| formula | system | method | remark | initial-state Hf 4f binding-energy shift from the perfect crystal (one atom 3.3 Å from the defect's centre) [eV] | initial-state Hf 4f binding-energy shift from the perfect crystal (one atom 3.6 Å from the defect's centre) [eV] |
|---|---|---|---|---|---|
| monoclinic hafnia | lutetium-lithium pair (Lu_Hf–Li_i), charge 0 | DFT-r2SCAN | such values missed their lab check, which had only other elements | -0.06 | 0.04 |